{"compound": "the reaction Ti(C6H6)2(g) + 2 SiH3CH3(g) → TiSi2(s) + C6H6(g) + 4 C2H2(g) + 5 H2(g)", "method": "ωB97M-V with measured sublimation enthalpies and rev-vdW-DF2's formation energy of the solid", "remark": "this method missed its lab check", "reaction enthalpy ΔH at T = 298 K [eV]": 7.45}
{"compound": "reaction Co(acac)3(g) + Si2H6(g) → CoSi2(s) + 3 CH3CCH(g) + 6 CO(g) + 15/2 H2(g)", "system": "acac: acetylacetonate", "method": "ωB97M(2) with measured sublimation enthalpies and rev-vdW-DF2's formation energy of the solid", "remark": "the same calculation in ωB97M-V missed its lab check", "reaction enthalpy ΔH at T = 298 K [eV]": 9.79}
{"compound": "reaction Rh(hfac)(CO)2(g) + 7/8 O2(g) → Rh(s) + 5/4 CF4(g) + 23/4 CO(g) + HF(g)", "system": "hfac: hexafluoroacetylacetonate", "method": "CCSD(T) with measured sublimation enthalpies", "reaction enthalpy ΔH at T = 298 K [eV]": -2.27}
{"compound": "reaction 1/2 [ScCl3]2(g) + 5/4 SiH3Cl(g) → ScSi(s) + 1/4 SiHCl3(g) + 7/2 HCl(g)", "method": "ωB97M(2) with measured sublimation enthalpies and rev-vdW-DF2's formation energy of the solid", "remark": "the same calculation in ωB97M-V missed its lab check", "reaction enthalpy ΔH at T = 298 K [eV]": 3.60}
{"compound": "reaction 6 AlH3(N(CH3)3)(g) + RuO4(g) → RuAl6(s) + 6 N(CH3)3(g) + 5 H2(g) + 4 H2O(g)", "method": "CCSD(T) with measured sublimation enthalpies and rev-vdW-DF2's formation energy of the solid", "reaction enthalpy ΔH at T = 298 K [eV]": -9.52}
{"compound": "reaction Ni(iPr-amd)2(g) + Al(CH3CH(CH2)CH3)3(g) → NiAl(s) + HiPr-amd(g) + 2 CH3C(CH2)CH3(g) + CH3CHCH2(g) + 2 CH3CCH(g) + CH3CN(g) + HCN(g) + 9/2 H2(g)", "system": "HiPr-amd: N,N'-diisopropylacetamidine, iPr-amd: N,N'-diisopropylacetamidinate", "method": "ωB97M-V with measured sublimation enthalpies and rev-vdW-DF2's formation energy of the solid", "remark": "this method missed its lab check", "reaction enthalpy ΔH at T = 298 K [eV]": 7.13}
{"compound": "reaction Ti(N(CH3)2)4(g) + 6 Al(CH3)2Cl(g) + 5/2 H2(g) → Al3Ti(s) + 3 Al(CH3)Cl2(g) + 4 CH3NCH2(g) + 9 CH4(g)", "method": "ωB97M-V with measured sublimation enthalpies and rev-vdW-DF2's formation energy of the solid", "remark": "this method missed its lab check", "reaction enthalpy ΔH at T = 298 K [eV]": -0.65}
{"compound": "reaction Pt(MeCp)(CH3)3(g) + 9 H2O(g) → Pt(s) + 9 CO(g) + 17 H2(g)", "method": "ωB97M-V with measured sublimation enthalpies", "remark": "this method missed its lab check", "reaction enthalpy ΔH at T = 298 K [eV]": 10.36}
{"compound": "reaction 2 Al(CH3CH(CH2)CH3)3(g) + 1/2 [Cu(iPr-amd)]2(g) → CuAl(s) + Al(CH3CH(CH2)CH3)2(iPr-amd)(g) + 4 CH3C(CH2)CH3(g) + 2 H2(g)", "system": "iPr-amd: N,N'-diisopropylacetamidinate", "method": "ωB97M-V with measured sublimation enthalpies and rev-vdW-DF2's formation energy of the solid", "remark": "this method missed its lab check", "reaction enthalpy ΔH at T = 298 K [eV]": 0.20}
{"compound": "reaction Ni(Me-amd)2(g) + 2 Al(CH3)3(g) → Ni(s) + 2 Al(Me-amd)(CH3)2(g) + C2H6(g)", "system": "Me-amd: N,N'-dimethylacetamidinate", "method": "CCSD(T) with measured sublimation enthalpies", "reaction enthalpy ΔH at T = 298 K [eV]": -4.22}
{"compound": "the reaction W((CH3)3CN)2(N(CH3)2)2(g) + BH3(g) → W(s) + BH2N(CH3)2(g) + HN(CH3)2(g) + 3 C2H4(g) + 2 HCN(g) + 2 H2(g)", "method": "ωB97M-V with measured sublimation enthalpies", "remark": "this method missed its lab check", "reaction enthalpy ΔH at T = 298 K [eV]": 3.91}
{"compound": "reaction Ru(acac)2(CO)2(g) + AlH(CH3)2(g) → RuAl(s) + 2 CHCCCH(g) + 6 CO(g) + 17/2 H2(g)", "system": "acac: acetylacetonate", "method": "CCSD(T) with measured sublimation enthalpies and rev-vdW-DF2's formation energy of the solid", "reaction enthalpy ΔH at T = 298 K [eV]": 12.64}